Calculated properties

| Formula | Symmetry | Case | Theory | Remark | Result |
|---|---|---|---|---|---|
| ZrNiGe(001) slab | Pnma | 10.9 Å thick layer | HSE06 | - | density of states within about 0.2 eV of the Fermi level 0.327 states/eV per atom |
| Cd$_6$S$_2$Se$_3$Te | P31m | - | MACE-MPA-0 (machine-learned potential) | - | shear modulus (Hill average) 14.03 GPa; Young's modulus (Hill average) 37.83 GPa; elastic constant C11 60.66 GPa; elastic constant C12 34.64 GPa; elastic constant C13 27.92 GPa; elastic constant C33 72.51 GPa |
| SiGe | P63mc | Mn substituting for Si (site 1 of 3), 1 in 18 | r2SCAN | - | lattice constant a 3.905 Å; lattice constant c 19.49 Å; mean distance from the doped site to its 4 nearest neighbours 2.443 Å; change in volume per atom 0.721 % |
| CaYPd$_4$Al$_2$(11$\bar{2}$0) slab | P$\bar{6}$m2 | 10.8 Å thick layer | HSE12s | - | density of states within about 0.2 eV of the Fermi level 0.459 states/eV per atom |
| MgY$_2$Ag | Fm$\bar{3}$m | neutral native Ag interstitial, 32-atom simulation cell, with respect to the elemental phases | PET-OMat-S (machine-learned potential) | doubtful | defect formation energy 0.92 eV |
| RbAuI$_4$O$_{12}$ | C2 | Sn substituting for I (site 1 of 2), sublattice concentration 1/8 | HLE16 | - | theoretical gap between filled and empty levels 0.134 eV |
| Ti$_2$RhSi$_2$ | P4/mbm | Ge substituting for Si, sublattice concentration 1/12 | PBEsol | - | density of states within about 0.4 eV of the Fermi level 0.576 states/eV per atom |
| YRhPt$_2$ | P4/mmm | neutral Y on the Pt site, 32-atom simulation cell, with respect to the elemental phases | r2SCAN+SOC | doubtful: it includes the strain energy of another functional's geometry | defect formation energy 0.06 eV |
| HfNi$_4$ | I4/m | - | r2SCAN | - | volume 12.3 Å³/atom |
| SrRuIrSi2 | I-4m2 | - | r2SCAN+SOC | - | energy of formation -0.86 eV/atom |
| Ba$_4$Ag$_8$SnBiAs$_6$ | I$\bar{4}$2m | - | optPBE-vdW | doubtful: it includes the strain energy of another functional's geometry | energy of formation -0.48 eV/atom |
| ullmannite-type IrBiTe(001) slab | - | 9.8 Å thick layer | PBEsol | - | theoretical band gap 0.00 eV |